DFT results

Ba5Bi3 in P63/mcm, (0001) surface; DFT-r2SCAN; adsorption energy of whole CH4 in r2SCAN: -0.12 eV
Y2NiIr in Fm-3m, (111) surface; DFT-r2SCAN; adsorption energy of whole CH4 in r2SCAN: -0.21 eV
ordered NbHg<sub>0.5</sub>Zn<sub>2.5</sub>(001) in P4/mmm; DFT-r2SCAN; adsorption energy of whole CH4 in r2SCAN: -0.19 eV